DFT results

Task: estimate the r²SCAN result for monoclinic IrSbTe (P21/c).
Answer: energy above the hull (EAH) 0.0 meV/atom, energy of cohesion 4.46 eV/atom, crystal density 10.52 g/cc and ΔEf with SOC -0.462 eV/atom
Experimentally, IrSbTe (pyrite type, P213) has a density of 11.2 g/cm³ (298 K, ordered, X-ray density).

Q: What does r2SCAN+U shifted to the HSE06 gap give for monoclinic CaFe2Si4O12 (C2)?
A: The n(0) is 1.76, the high-frequency dielectric constant is 3.10, the refractive index at 589 nm is 1.79, the optical anisotropy Δn in the long-wavelength limit is 0.038, the birefringence at a wavelength of 589 nm is 0.045 and the Abbe number (νd) is 31.